Q: What does ωB97M-V/SMD//B3LYP-D4 give for H2SO4 attack on an In(OH)2(H2O)-OIn(OH)2(H2O) cluster representing In2O3 with In–O bond rupture in aqueous medium (with 3 extra waters treated explicitly, 1 mol L⁻¹ preassembled etchant, metal first coordinates the incoming group) (remark: this method missed its lab check; includes the metal's uptake of water; the metal may hold too few waters; forms with a further bridge, which can be much lower, were left out)?
A: The relative free energy of the product complex (PC) at 25 °C, with the sum of the isolated reactants set to zero is -110.9 kJ/mol.

Q: What does r²SCAN-D4/SMD//B3LYP-D4 give for Si–Si backbond cleavage by aqueous HF2⁻ at Si(OH)-Si in the H-terminated Si9 dimer cluster model of Si(100) (extra explicit waters: 3, etchant: 1 M, mechanism: associative) (remark: this method missed its lab check)?
A: The relative free energy of the product complex (PC) at 25 °C, with the sum of the isolated reactants set to zero is -68.3 kJ/mol.